DFT results

LAK run on PdAgO₂ [Pmmm, orthorhombic], +1% biaxial strain in the (001) plane finished: D(E) averaged from about 0.2 eV below to about 0.2 eV above EF = 0.404 states/eV per atom, average band velocity magnitude at EF = 3.303 10⁵ m/s, E_strained − E_unstrained = 1.124 meV atom⁻¹, direction-averaged in-plane stress σip (positive for tension) = 1.538 GPa